Computed values

compound & symmetry & case & method & electronic density of states near the Fermi level (within about 0.4 eV) [states/eV per atom] \\
\hline
Ag5Cu4 & P-3m1 & - & HSE06 & 0.237 \\
V6RhGa & Pm-3 & Au substituting for Rh, 1 in 4 & PBEsol & 1.175 \\